the uncharged aqueous species [Bi(SO4)(OH)(H2O)6] (square antiprismatic, singlet, ligand bound by 1 sulfuryl O; ligand, in any protonation state: sulfate) was studied in B3LYP-D4/C-PCM with 12 explicit outer waters, where its mean Bi–ligand bond length via the sulfuryl O donors equals 2.440 Å, its Bi–O(H) bond length (avg.) equals 2.248 Å, its average Bi–OH₂ bond length equals 2.621 Å, its nHB donated to outer-shell waters equals 9 and its total number of HBs accepted from the outer solvating waters equals 9.